GaAlZn3O6 (space group R3m, rhombohedral), v(O)^{0} (site 6 of 6), 33 atoms per supercell, pure elements as reference; SevenNet-l3i5+D3(BJ) (machine-learned potential); energy of formation 4.9 eV
ordered In0.5Ga0.5N (space group P3m1, trigonal), v(N)^{0} (site 2 of 6), 36 atoms per supercell, pure elements as reference; PBEsol; energy of formation 1.6 eV
ordered PtGe0.5Si0.5 (space group Pmma, orthorhombic), v(Si)^{0}, 32 atoms per supercell, pure elements as reference; PET-OMAD-S (machine-learned potential); energy of formation 1.5 eV
GaIn3Se2S2 (space group P3m1, trigonal), In(i)^{0}, 32 atoms per supercell, pure elements as reference; LDA (remark: doubtful: it includes the strain energy of another functional's geometry); energy of formation 1.1 eV
2H delafossite copper(I) gallium oxide, v(Ga)^{0}, -1% biaxial (0001) strain, 32-atom supercell, elemental reference states; PBEsol (remark: doubtful: it includes the strain energy of another functional's geometry); energy of formation 7.1 eV
wurtzite gallium monoarsenide (space group P63mc, hexagonal), F(i)^{0}, supercell size: 36 atoms, chemical potential limit: As-rich; AM05 (remark: doubtful: it includes the strain energy of another functional's geometry); energy of formation -1.7 eV
TaNb2TiC4 (space group P2/m, monoclinic), Ta(Nb)^{0} (site 2 of 2), 32 atoms per supercell, pure elements as reference; PBEsol; energy of formation -0.1 eV
δ-Ni2Al3, v(Al)^{0} (6-fold site), supercell size: 30 atoms, chemical potential limit: Ni-rich; PBE; energy of formation 1.8 eV